Simulation summary

Crystal  Case  Theory  Remark  Result
α-cristobalite SiO2(101) with a surface fluorine density of 4.9 nm⁻²  etch step (*O)2SiF2 + FNO(g) → (*O)SiF3 + *ONO (FNO breaking the Si-O back bond; once the site has reacted with 1 HF), 1.63 nm² cell  r²SCAN+rVV10  -  highest occupied level of the slab (before the step, relative to vacuum) -9.26 eV; lowest unoccupied level of the slab (before the step, relative to vacuum) -2.27 eV; change in the cell's outward dipole (with the products adsorbed, from the surface before the step) 0.19 e Å
Si(111) surface with each topmost Si atom bonded to one H atom  etch step (*Si)GeHF2 + HCl(g) → *SiH + GeHClF2(g) (HCl breaking the last Ge-Si back bond), 1.15 nm² cell  r²SCAN+rVV10  its k-points omit Γ, so the gap may be too wide  highest occupied level of the slab (before the step, relative to vacuum) -5.51 eV; lowest unoccupied level of the slab (before the step, relative to vacuum) -4.08 eV; highest occupied level of the slab (after the step, with any gaseous product gone, relative to vacuum) -5.05 eV